Calculated properties

β-Si3N4(0001) with surface densities of 6.0 NH2/nm² and 6.0 NH/nm², etch step (*N)2GeF2 + HF(g) → (*N)GeF3···*NH (HF adding across the Ge-N back bond; once the site has reacted with 1 HF; Ge in place of the reacting Si atom; the site also has a dative bond to *NH2), 1.50 nm² surface cell by r2SCAN+rVV10 => Bader charge of the reacting Ge atom at the transition state 2.45 e, Bader charge of the reacting N atom at the transition state -2.05 e, Bader charge of the reacting F atom at the transition state -0.78 e, Bader charge of the reacting H atom at the transition state 0.57 e